DFT results

rev-vdW-DF2 on r²SCAN+rVV10 geometries gives one CO molecule in a-SiBCN (8 at.% H, Si28B24N54C8H10 supercell) (remark: not checked against measurements; the glass is a bond-switching model; for the intact gas, which may also react with the glass; may be too low, as a cell with no path isn't counted; in some cells counted from a lower form of the glass) an activation energy for diffusion, from the most stable site to the top of the easiest path through the glass (median of 4 cells) of 1.57 eV.